Computed values

At the the RPA on a second structure type (on r2SCAN's orbitals) level, ceria (cerium(IV) oxide) in Fm3̄m, No. 225 shows a RPA total energy of the rutile-type polymorph relative to this structure of 211 meV atom⁻¹ and an absolute RPA energy difference from the rutile structure of 211 meV atom⁻¹.

At the the RPA on a second structure type (on r2SCAN's orbitals) level, Sn₂Ni in Fm3̄m, No. 225 shows a RPA total energy of the rutile-type polymorph relative to this structure of 93 meV atom⁻¹ and an absolute RPA energy difference from the rutile structure of 93 meV atom⁻¹.